Calculated properties

We ran DFT (PBEsol) on the band of the Si-Si stretch of SiH3 bonded to Si (mixed with the motion of the slab's own bonds; one mode per cell) at the reacting site after the step Si2H6(g) → Si2H5* + H* (at the two atoms of one dimer (bare Si and bare Si)) on Si(001)-(2×1) surface terminated with hydrogen except at the reaction site (2.4 nm² cell) (remark: not checked against measurements; the product may have lower forms) and found that its out-of-plane IR intensity per cell is 0.0 km/mol.